Calculated properties

Compound  Symmetry  Case  experiment  Theory  Remark  Result
Al1 B1 P3 Sb1  Imm2, No. 44  -  -  MACE-MPA-0 (machine-learned potential)  doubtful: it relaxed to a cell whose proportions differ from the given one's by over 8%  VRH shear modulus G 16.91 GPa; VRH Young's modulus 45.34 GPa; Poisson's ratio (Hill) 0.340; polycrystalline P-wave velocity 4.509 km s⁻¹; transverse wave speed c$_{T}$ in a polycrystalline solid 2.218 km s⁻¹; θ$_{D}$^el 271.7 K
BaHOBr  P63mc  on the lattice of SrHOBr  -  PBEsol  -  VRH shear modulus G 11.27 GPa; VRH Young's modulus 31.73 GPa; c$_{11}$ 69.22 GPa; c$_{12}$ 55.89 GPa; c$_{13}$ 41.69 GPa
Co3 Ga2 Sn2  R-3m, No. 166  -  -  PET-OMat-S (machine-learned potential)  -  VRH shear modulus G 48.83 GPa; VRH Young's modulus 129.5 GPa; c$_{11}$ 192.0 GPa; c$_{12}$ 111.4 GPa; c$_{13}$ 77.53 GPa; c$_{33}$ 201.5 GPa
Cd1 Mn2 O4  Imma, No. 74  -  -  PBEsol  -  VRH shear modulus G 47.21 GPa; VRH Young's modulus 126.9 GPa; maximum local spin moment 3.781 Bohr magnetons; Poisson's ratio (Hill) 0.344; polycrystalline P-wave velocity 5.775 km s⁻¹; transverse wave speed c$_{T}$ in a polycrystalline solid 2.814 km s⁻¹
Ag2 Ir5  I4/mmm, No. 139  -  -  PET-OMat-S (machine-learned potential)  -  VRH shear modulus G 100.4 GPa; VRH Young's modulus 259.9 GPa; c$_{11}$ 439.6 GPa; c$_{12}$ 104.4 GPa; c$_{13}$ 142.5 GPa; c$_{33}$ 269.6 GPa
H2 O6 P2 Zr1  P-3m1, No. 164  -  -  SevenNet-0+D3(BJ) (machine-learned potential)  -  VRH shear modulus G 30.97 GPa; VRH Young's modulus 75.35 GPa; c$_{11}$ 165.2 GPa; c$_{12}$ 57.87 GPa; c$_{13}$ 19.42 GPa; c$_{33}$ 28.02 GPa
gamma-CuBr  -  -  C11 43.5 GPa, C12 34.9 GPa, C44 14.7 GPa  GFN1-xTB (tight binding)  -  VRH shear modulus G 11.72 GPa; VRH Young's modulus 32.65 GPa; c$_{11}$ 60.12 GPa; c$_{12}$ 46.54 GPa; c$_{44}$ 16.89 GPa
C2 N2 Se4  P2$_{1}$/c, No. 14  -  -  PET-MAD-S 1.6+D3(BJ) (machine-learned potential)  -  VRH shear modulus G 4.84 GPa; VRH Young's modulus 12.59 GPa; Poisson's ratio (Hill) 0.300
As2 Ga2 Nb1 Ti1  P4mm, No. 99  using the TiNbSi$_{2}$As$_{2}$ cell parameters  -  PET-OMAD-S (machine-learned potential)  -  VRH shear modulus G 72.35 GPa; VRH Young's modulus 188.1 GPa; c$_{11}$ 220.1 GPa; c$_{12}$ 147.6 GPa; c$_{13}$ 103.4 GPa; c$_{33}$ 262.8 GPa
Ni5 Sn1  Cmmm, No. 65  -  -  PET-OMat-S (machine-learned potential)  -  VRH shear modulus G 64.74 GPa; VRH Young's modulus 173.0 GPa; Poisson's ratio (Hill) 0.336; polycrystalline P-wave velocity 5.287 km s⁻¹; transverse wave speed c$_{T}$ in a polycrystalline solid 2.628 km s⁻¹; θ$_{D}$^el 381.7 K
Al2 Ga3 Hf3  Pmmm, No. 47  -  -  PET-OMAD-S (machine-learned potential)  -  VRH shear modulus G 61.30 GPa; VRH Young's modulus 153.8 GPa; Poisson's ratio (Hill) 0.255; polycrystalline P-wave velocity 4.422 km s⁻¹; transverse wave speed c$_{T}$ in a polycrystalline solid 2.537 km s⁻¹; θ$_{D}$^el 323.7 K
Co1 In3 Ni2  P4/mmm, No. 123  -  -  SevenNet-0 (machine-learned potential)  -  VRH shear modulus G 13.17 GPa; VRH Young's modulus 38.23 GPa; c$_{11}$ 136.9 GPa; c$_{12}$ 132.0 GPa; c$_{13}$ 130.6 GPa; c$_{33}$ 134.9 GPa